DFT results

Compound & System & Theory & Remark & Result \\
\hline
free-standing fluorite (Fm-3m) CeO2(100) slab with 6 cation layers & both in-plane lattice parameters strained by -2%, bare faces & PBEsol on r2SCAN+rVV10 geometries & not checked against measurements & surface energy (mean of both faces, relative to the equally strained crystal) 1.64 J m⁻²; energy relative to the bulk cubic (fluorite, Fm-3m) phase without strain 504.0 meV per cation; energy of the equally strained crystal that it was cut from relative to the bulk cubic (fluorite, Fm-3m) phase without strain 21.1 meV per cation; abs(E_vac(top face) − E_vac(bottom face)) 0.00 eV \\
slab model of the tetragonal ZrO2 (112) surface (P42/nmc, free-standing, 12 cation layers) & pristine surface, indexed using lattice parameters 3.6, 3.6 and 5.2 Å & r2SCAN on r2SCAN+rVV10 geometries & not checked against measurements; it may have no barrier to the lower form; only metastable & surface energy (mean of both faces) 1.66 J m⁻²; relative energy ΔE referenced to monoclinic P21/c bulk 398.3 meV per cation; abs(E_vac(top face) − E_vac(bottom face)) 0.00 eV \\
unsupported (010) nanosheet comprising 5 cationic layers of orthorhombic Pca21-Hf0.5Zr0.5O2 & spontaneous polarization along c, Hf/Zr/Hf/Zr plane sequence, bare slab & HSE06 on r2SCAN+rVV10 geometries & not checked against measurements; it may have no barrier to the lower form; only metastable & surface energy (mean of both faces) 1.84 J m⁻²; relative energy ΔE referenced to monoclinic P21/c bulk 676.4 meV per cation; abs(E_vac(top face) − E_vac(bottom face)) 0.16 eV \\